{"formula": "elementary step *Al(CH₃)₃F + *RhF₅ → *Al(CH₃)₂F + *Rh(CH₃)F₅ on the Rh(111) surface", "xc": "harmonic transition-state theory on rev-vdW-DF2", "remark": "this method missed its lab check on barriers; a bond is so stretched that an adsorbate may be little more than its pieces; a pose with a barely broken bond is lower; only an estimate, as no saddle converged; further bonds break past the saddle", "log10(kf/s⁻¹) at 200 °C, per site at unit coverages": 7.7, "log10(kf/s⁻¹) at 300 °C, per site at unit coverages": 8.5, "log10(kf/s⁻¹) at 400 °C, per site at unit coverages": 9.0}
{"formula": "decomposition of surface-bound CH₃CN to surface-bound CH₂CN and hydrogen adatom on Mo(110)", "xc": "harmonic transition-state theory on r2SCAN+rVV10//rev-vdW-DF2", "remark": "the same calculation in rev-vdW-DF2 missed its lab check on barriers", "log10 kf(200 °C) in s⁻¹": 4.2, "log10 kf(300 °C) in s⁻¹": 5.8, "log10 kf(400 °C) in s⁻¹": 6.8, "log10 of the reverse rate coefficient in s⁻¹ per surface site at 300 °C, for unit coverages of the reacting species": 6.6, "common logarithm of the reaction probability per molecule striking the surface from the gas at 300 °C": 0.0}
{"formula": "the reaction Al(acac)(CH3)* → Al(acac)* + CH3* on Ru(0001)", "case": "acac: acetylacetonate", "xc": "harmonic transition-state theory on RPBE//rev-vdW-DF2", "log10 kf(200 °C) in s⁻¹": 3.6, "log10 kf(300 °C) in s⁻¹": 5.2, "log10 kf(400 °C) in s⁻¹": 6.3, "log10 of the reverse rate coefficient in s⁻¹ per surface site at 300 °C, for unit coverages of the reacting species": 10.9}
{"formula": "rearrangement of Ti(NH₂)I₄* into Ti(HI)(NH)I₃* on the N/Ti termination of TiN(100)", "xc": "harmonic transition-state theory on RPBE//rev-vdW-DF2", "remark": "further bonds break past the saddle", "log10 kf(200 °C) in s⁻¹": 2.3, "log10 kf(300 °C) in s⁻¹": 4.1, "log10 kf(400 °C) in s⁻¹": 5.5, "log₁₀ of the backward rate constant kb (s⁻¹) at 300 °C": 10.0}
{"formula": "the reaction SiCl* → Cl* + Si* on Ni/Si-terminated NiSi(010) (axes b < a < c)", "xc": "harmonic transition-state theory on rev-vdW-DF2", "remark": "this method missed its lab check on barriers; the saddle is mainly another motion than the bond's breaking", "log10 kf(200 °C) in s⁻¹": 7.3, "log10 kf(300 °C) in s⁻¹": 8.2, "log10 kf(400 °C) in s⁻¹": 8.8, "log10 of the reverse rate coefficient in s⁻¹ per surface site at 300 °C, for unit coverages of the reacting species": 8.4}
{"formula": "CH₂CHC* → CHCHC* + H* on the Mo/Si-terminated (110) surface of tetragonal MoSi₂", "xc": "harmonic transition-state theory on r2SCAN+rVV10//rev-vdW-DF2", "remark": "the same calculation in rev-vdW-DF2 missed its lab check on barriers", "log10 kf(200 °C) in s⁻¹": 3.9, "log10 kf(300 °C) in s⁻¹": 5.5, "log10 kf(400 °C) in s⁻¹": 6.6, "log10 of the reverse rate coefficient in s⁻¹ per surface site at 300 °C, for unit coverages of the reacting species": 4.6}
{"formula": "the reaction SiIOCH(CH3)2* → SiOCH(CH3)2* + I* on Si-terminated C54-TiSi2(111)", "xc": "harmonic transition-state theory on optB88-vdW//rev-vdW-DF2", "remark": "the same calculation in rev-vdW-DF2 missed its lab check on barriers; no saddle, as the path falls straight to the products", "log10 kf(200 °C) in s⁻¹": 8.3, "log10 kf(300 °C) in s⁻¹": 9.0, "log10 kf(400 °C) in s⁻¹": 9.5, "log10 of the reverse rate coefficient in s⁻¹ per surface site at 300 °C, for unit coverages of the reacting species": 9.9}
{"formula": "the reaction Ir(EtCp)* → Ir* + (EtCp)* on Ir(111)", "xc": "harmonic transition-state theory on r2SCAN+rVV10//rev-vdW-DF2", "remark": "the same calculation in rev-vdW-DF2 missed its lab check on barriers; the saddle has no imaginary mode on a rigid slab; DFT didn't follow the whole path", "log10 kf(200 °C) in s⁻¹": -6.8, "log10 kf(300 °C) in s⁻¹": -3.7, "log10 kf(400 °C) in s⁻¹": -1.5, "log10 of the reverse rate coefficient in s⁻¹ per surface site at 300 °C, for unit coverages of the reacting species": 3.4}
{"formula": "conversion of Mo(NH₂)F₆* and H* to Mo(NH₂)F₅* and HF* on the mixed Mo–N termination of β-Mo₂N(001)", "xc": "harmonic transition-state theory on rev-vdW-DF2", "remark": "this method missed its lab check on barriers; only an estimate, as no saddle converged", "log10(kf/s⁻¹) at 200 °C, per site at unit coverages": -6.8, "log10(kf/s⁻¹) at 300 °C, per site at unit coverages": -3.3, "log10(kf/s⁻¹) at 400 °C, per site at unit coverages": -0.9, "log10 of the reverse rate coefficient in s⁻¹ per surface site at 300 °C, for unit coverages of the reacting species": -0.1}